Simulation summary

| Formula | Symmetry | System | Method | Remark | Result |
|---|---|---|---|---|---|
| TS of the protolysis Ti(NH2)Cl3(g) + NH3(g) → Ti(NH2)2Cl2(g) + HCl(g) | - | on the singlet surface | ωB97X-D3(BJ) | - | interatomic distance R(H-Cl) of the incipient bond 1.48 Å; Mayer bond index for the forming H-Cl bond 0.63 |
| (2×1)-reconstructed Si0.5Ge0.5(100) with each dimer atom capped by a single H | - | In atom (in Cl3In; bonded to 3 Cl, and to Ge of the surface) of reacted InCl3 (inserted into a surface Ge-Si bond), areal coverage of 0.82 per square nanometer | r2SCAN ΔSCF on r2SCAN+rVV10 geometries | its lab check passed, but had no case like this; one random arrangement of the alloy; its calibration, in a metal, may not carry over; other products may be lower | In 3d5/2 binding energy (referenced to the vacuum level of the adsorbate-free surface, calibrated to one measured line) 449.60 eV |
| amorphous HfO2 film on amorphous InGaZn4O7 | - | Hf atom (bonded to 7 O at 2.01 to 2.71 Å; 2.7 Å from the defect's centre; 3.9 Å into the amorphous HfO2 from the interface) at interstitial H (charge +1; 1.8 Å into the amorphous HfO2 from the interface) in a stack | HSE06 ΔSCF | atoms' shifts narrowly missed their lab check; one small model of the interface; the frozen core made Hf's shifts 21% too large in test molecules | Hf 4f CLS vs. mean BE inside defect-free a-HfO2 0.59 eV |
| gold dialuminide | Fm-3m, cubic | vacancy-mediated Ge diffusion, substituting for Al, as a complex with a vacant Al site | optB86b-vdW on r2SCAN geometries | not checked against measurements | impurity–vacancy binding energy (positive if attractive) 0.27 eV |
| an extra Mo atom in amorphous TeO2 | - | charge +3, mean over cells' lowest sites | r²SCAN | a learned potential made the glass | Bader effective charge of Mo, positive for electron loss 2.44 e; total magnetic moment 1 μ_B |
| monoclinic gallium sesquioxide | - | complex of Si replacing Ga and Zn replacing Ga, charge +1, spin 1/2, on the Ga site with 4 O at a mean 1.84 Å and the Ga site with 4 O at a mean 1.84 Å, about C1 symmetry, nucleus: Zn with 4 O at 1.88 to 2.02 Å, part of the defect, 2.02 Å from the atom with the most spin | DD-PBE0 on HSE06 geometries | - | eQV_zz/h (⁶⁷Zn) -27.5 MHz; ∫(ρ↑ − ρ↓) dV over the atom's Voronoi cell 0.002 electrons |
| amorphous InGaZnO4 of low density (5.53 g/cm³) | - | H atom (neighbours Zn at 1.75 Å (which has 3 O), Zn at 1.77 Å (3 O); nearest O at 2.56 and 2.71 Å) at an O vacancy with one H 2.1 Å away (charge 0; as H on metal; the missing O was bonded to 2 In and 1 Zn; the metals nearest to the vacant site are In at 2.1 Å, In at 2.1 Å, Zn at 2.4 Å, Zn at 3.6 Å and Zn at 3.6 Å) | r²SCAN | not checked against measurements; a learned potential made the glass; the structure isn't a minimum in HSE06; it may ionize in a larger cell; this form is never the stable one in HSE06 | A_iso(¹H) 70.7 MHz; smallest-magnitude principal value of the ¹H hyperfine tensor 68.4 MHz; ¹H A-tensor principal value (middle by absolute value) 69.1 MHz; A_max(¹H) (hyperfine principal value of largest magnitude) 74.7 MHz |
| non-crystalline Al2O3 with OH, rearranged, then with added HF at an areal density of 0.9 nm⁻² | - | recoil ejection of AlF(OH) from the surface, AlF(OH) with 2 Al-O bonds to the surface given a translational kick straight out along the normal, its Al starting 2.05 Å under the highest atom, in a 1.11 nm² cell at 0 K | r2SCAN molecular dynamics | not checked against measurements; a learned potential made the glass | outward translational energy of desorbed AlF(OH) (estimated, 16.22 eV recoil) 1.96 eV; outward translational energy of desorbed AlF(OH) (estimated, 17.15 eV recoil) 3.81 eV; outward translational energy of desorbed AlF(OH) (estimated, 19.18 eV recoil) 6.84 eV |